Calculated properties

| compound | space group | case | theory | density of states within about 0.4 eV of the Fermi level [states/eV per atom] |
|---|---|---|---|---|
| hexagonal Ta3Nb2N5 | P-6m2, No. 187 | neutral Ta antisite on the Nb site, 40-site supercell | r2SCAN-L | 0.082 |
| monoclinic WAs4 | C2/c, No. 15 | - | PBEsol | 0.305 |